| compound | case | theory | remark | Fermi contact term for ⁶⁹Ga [MHz] | b(⁶⁹Ga) (axial hf term, A∥ = a + 2b) [MHz] |
|---|---|---|---|---|---|
| wurtzite GaN | As_Ga, charge +1, spin 1/2, about C3v symmetry, nucleus: Ga with 4 N at 1.93 to 1.94 Å, 1.93 Å from the atom with the most spin, mean of 3 alike | PBEsol on HSE06 geometries | this charge is never the stable one; the isotropic part lacks core polarization | -22.5 | 1.69 |